According to PBEsol+D3(BJ), LaSH (space group P-6m2) (at 6 GPa) has a theoretical smallest direct gap of 2.263 eV.